First-principles data

Task: estimate the HSE06 hybrid DFT result for Zr2AuCu (P4/mmm).
Answer: DOS within ~0.2 eV of EF 0.845 states/eV per atom and Fermi-surface average of vF 3.139 10⁵ m/s

Q: What does TM give for PtNO2F6 (Cmmm) (under 3 GPa)?
A: The DOS within ~0.2 eV of EF is 0.574 states/eV per atom, the spin polarisation in the vicinity of the Fermi level is -81.15 % and the largest single-site spin moment (m_max) is 0.464 μ_B.

Task: estimate the DFT (PBEsol) result for HfZrNiSi3 (Amm2) (at the lattice parameters of HfTiNiSi3).
Answer: DOS within ~0.2 eV of EF 0.555 states/eV per atom

Task: estimate the MGGAC result for FrAgF5 (C2/m) ((010)-plane biaxial strain: +1%).
Answer: DOS within ~0.2 eV of EF 0.077 states/eV per atom

Q: What does r2SCAN+D3(BJ) give for HfTiSe2Te2 (P2/m) (-1% uniaxial strain along [010])?
A: The DOS within ~0.2 eV of EF is 0.220 states/eV per atom, the ΔE vs. the undeformed cell is 0.390 meV/atom and the uniaxial tensile stress (negative in compression) is -0.593 GPa.

Q: What does WC give for ScAlGe (I4/mmm)?
A: The DOS within ~0.2 eV of EF is 0.415 states/eV per atom.

Q: What does r2SCAN meta-GGA give for MnOsAl (P4/nmm) (ε = +2% along [100], all other strain components zero)?
A: The DOS within ~0.2 eV of EF is 0.834 states/eV per atom, the ΔE vs. the undeformed cell is 6.118 meV/atom and the uniaxial tensile stress (negative in compression) is 7.629 GPa.

Q: What does LAK give for WRu5Al4 (P4/mmm)?
A: The DOS within ~0.2 eV of EF is 0.676 states/eV per atom.

Task: estimate the rev-vdW-DF2 result for PdIn (Pnma).
Answer: DOS within ~0.2 eV of EF 0.429 states/eV per atom

Q: What does rSCAN give for WSi2C3 (Imm2) (+0.75% strain applied along the [001] axis)?
A: The DOS within ~0.2 eV of EF is 0.373 states/eV per atom.

Task: estimate the WC+SOC result for L12 Pt3Ag (ε = +2% along [110], all other strain components zero).
Answer: DOS within ~0.2 eV of EF 1.018 states/eV per atom and Fermi-surface average of vF 3.498 10⁵ m/s

Task: estimate the HSE06 hybrid DFT result for TaNbRuCu (P2/m).
Answer: DOS within ~0.2 eV of EF 0.490 states/eV per atom and Fermi-surface average of vF 5.991 10⁵ m/s

Task: estimate the DFT-LDA result for ZrZn2Si (P4/mmm) (on the lattice of TiZn2Si).
Answer: DOS within ~0.2 eV of EF 0.232 states/eV per atom and Fermi-surface average of vF 8.640 10⁵ m/s

Task: estimate the TASK result for Y3Fe2Cd (P4/mmm).
Answer: DOS within ~0.2 eV of EF 1.220 states/eV per atom, spin polarisation in the vicinity of the Fermi level -54.77 % and largest single-site spin moment (m_max) 2.729 μ_B

Task: estimate the HSE06 hybrid DFT result for NbPd6Zn (P4/mmm).
Answer: DOS within ~0.2 eV of EF 0.216 states/eV per atom

Q: What does DFT (PBEsol) give for Cu2In (Cmcm) ((001)-plane biaxial strain: +1%)?
A: The DOS within ~0.2 eV of EF is 0.279 states/eV per atom, the ΔE vs. the undeformed cell is 0.798 meV/atom and the avg. in-plane stress (+ = tension) is 0.982 GPa.

Q: What does r2SCAN meta-GGA give for WNb3Si3Ge (Pm)?
A: The DOS within ~0.2 eV of EF is 0.474 states/eV per atom.

Task: estimate the r2SCAN meta-GGA result for CaMn2As2 (P-3m1) (remark: not the ground state).
Answer: DOS within ~0.2 eV of EF 0.287 states/eV per atom, spin polarisation in the vicinity of the Fermi level -52.16 % and largest single-site spin moment (m_max) 4.454 μ_B

Task: estimate the r2SCAN meta-GGA result for TiAlH6 (R-3) (remark: doubtful: it relaxed to a cell whose proportions differ from the given one's by over 8%).
Answer: DOS within ~0.2 eV of EF 0.474 states/eV per atom, modulus of rigidity (Hill average) 24.40 GPa, Young's modulus (Voigt–Reuss–Hill average) 59.90 GPa, C11 54.76 GPa, C12 6.32 GPa and C13 33.31 GPa

Task: estimate the r2SCAN meta-GGA result for SrAg5 (F-43m).
Answer: DOS within ~0.2 eV of EF 0.444 states/eV per atom

Task: estimate the optB86b-vdW result for Y2CuZn (P4/mmm).
Answer: DOS within ~0.2 eV of EF 0.909 states/eV per atom and Fermi-surface average of vF 3.063 10⁵ m/s

Task: estimate the HSE06 hybrid DFT result for Bi2Pd (I4/mmm).
Answer: DOS within ~0.2 eV of EF 0.338 states/eV per atom and Fermi-surface average of vF 10.74 10⁵ m/s

Task: estimate the DFT (PBEsol) result for ruthenium monoboride (RuB) (P-6m2) ((10-10)-plane biaxial strain: -2%).
Answer: DOS within ~0.2 eV of EF 0.290 states/eV per atom, Fermi-surface average of vF 6.505 10⁵ m/s, ΔE vs. the undeformed cell 18.62 meV/atom and avg. in-plane stress (+ = tension) -15.34 GPa

Task: estimate the DFT (PBEsol) result for MnSi4 (Im-3m) (at the lattice parameters of MnGe4).
Answer: DOS within ~0.2 eV of EF 0.675 states/eV per atom, spin polarisation in the vicinity of the Fermi level 11.62 % and largest single-site spin moment (m_max) 2.108 μ_B

Task: estimate the DFT-LDA result for CsCl-type ruthenium monosilicide (-1.2% strain applied along the [111] axis).
Answer: DOS within ~0.2 eV of EF 0.112 states/eV per atom

Task: estimate the HISS result for ZrRhCoAl (F-43m) (remark: not the ground state).
Answer: DOS within ~0.2 eV of EF 0.246 states/eV per atom, spin polarisation in the vicinity of the Fermi level 100 % and largest single-site spin moment (m_max) 1.656 μ_B

Task: estimate the r2SCAN meta-GGA result for Sn2V2CGe3 (Pmm2) (remark: doubtful: it relaxed to a cell whose proportions differ from the given one's by over 8%).
Answer: DOS within ~0.2 eV of EF 0.563 states/eV per atom, spin polarisation in the vicinity of the Fermi level 36.91 % and largest single-site spin moment (m_max) 2.290 μ_B

Q: What does HSE06 hybrid DFT give for Ti4O (Pm-3m) (on the lattice of Zr4O)?
A: The DOS within ~0.2 eV of EF is 0.587 states/eV per atom.

Q: What does BEEF-vdW give for ZrPt2Ag (I4/mmm)?
A: The DOS within ~0.2 eV of EF is 0.378 states/eV per atom, the Fermi-surface average of vF is 5.505 10⁵ m/s, the intraband plasma frequency ωp (isotropic average) is 4.572 eV, the in-plane Drude plasma frequency is 4.216 eV, the c-axis Drude plasma frequency is 5.211 eV and the orientation-averaged ρλ product is 14.91 10⁻¹⁶ Ω m².

Q: What does HSE06 hybrid DFT give for Hf4CuZnN2 (P-6m2) (remark: doubtful: the k-mesh, or the interpolation on it, may be too coarse)?
A: The DOS within ~0.2 eV of EF is 0.414 states/eV per atom.

Task: estimate the DFT-LDA result for Ti6PdPt (Pm-3) (+2.25% biaxial strain in the (110) plane).
Answer: DOS within ~0.2 eV of EF 1.248 states/eV per atom, ΔE vs. the undeformed cell 9.055 meV/atom and avg. in-plane stress (+ = tension) 4.758 GPa

Task: estimate the optB88-vdW result for CSi3 (P2/m).
Answer: DOS within ~0.2 eV of EF 0.181 states/eV per atom